formula; case; functional; remark; result
amorphous InGaZnO4 with 6.9 OH per nm²; "reaction O-SiH2Cl* + H2O → O-SiH2(OH)* + HCl (co-reactant's ligand exchange; following O-H* + SiH2Cl2 → O-SiH2Cl* + HCl; the grafted Si is bonded to one O of the surface), 1.16 nm² cell"; r2SCAN+rVV10; "one patch of a glass that a learned potential made; other bonds change too"; "Si–O distance for the bond formed in the reaction, in the product 1.67 angstrom; H–O distance for the bond formed in the reaction, in the product 0.98 angstrom"
dimerized Si0.5Ge0.5(100)-(2×1) with all dimer atoms singly capped by hydrogen; etch step (*GeH)(*Si)2SiH + H2O2(g) → (*GeH)(*Si)SiH(OH) + *Si(OH) (H2O2 breaking the Si-Si back bond), silicon atom with starting bonds of 1.49 Å to hydrogen, 2.35 and 2.36 Å to silicon and 2.46 Å to germanium, losing the 2.36 Å bond, 1.22 nm² simulation cell; r2SCAN+rVV10; one random arrangement of the alloy; "minimum of the two new Si-O bond lengths in the product 1.68 angstrom; length of the longer of the two newly formed Si-O bonds in the product 1.68 angstrom"
chlorinated α-Al2O3(0001), with 5.1 terminal Cl and 5.1 bridging OH per nm²; reaction O-H* + SiCl4 → O-SiCl3* + HCl (first ligand exchange), 1.37 nm² cell; r2SCAN+rVV10; -; final length of the Si-O bond formed in the reaction 1.63 angstrom
a-Si3N4 with 4.3 NH2/nm² and 4.3 NH/nm²; etch step (*N)2(*NH)Si(OH) + H2O(g) → (*N)(*NH)Si(OH)2 + *NH (H2O breaking the Si-N back bond (to *N), with a neighbouring group of the surface as the proton's relay), fourfold-coordinated Si, initially 1.64 Å from O and 1.71/1.79/1.86 Å from its N neighbors, 1.86 Å bond dissociates, 1.16 nm² simulation cell; r2SCAN+rVV10; "its edge-sharing tetrahedra may be unusually reactive; one patch of a glass that a learned potential made; one site of one small amorphous model; the surface is metastable, as it has a lower form"; "final-state length of the newly formed Si–O bond 1.66 angstrom; minimum of the two new N-H bond lengths in the product 1.02 angstrom; length of the longer of the two newly formed N-H bonds in the product 1.02 angstrom"